[r²SCAN] low-density amorphous InGaZnO4 (5.53 g/cm³), Zn atom (bonded to 5 O; 3.90 Å from the defect) at an O vacancy holding one H (charge -1; as H on metal; the missing O was bonded to 1 Ga and 3 Zn; nearest metals Zn at 2.0 Å, Ga at 2.2 Å, Zn at 2.5 Å, Zn at 2.5 Å and Zn at 2.7 Å) (remark: not checked against measurements; a learned potential made the glass; it may ionize in a larger cell; metals trap two of the electrons, and in HSE06 such forms are almost never as stable as charge +1; without the cell's charged background, about 0.2 eV higher per unit of positive charge; with the core hole its sign may differ): initial-state Zn 1s binding-energy shift (relative to its element's mean in the defect-free film) = -0.41 eV, initial-state Zn 1s binding-energy shift (relative to the same atom without the defect) = -0.12 eV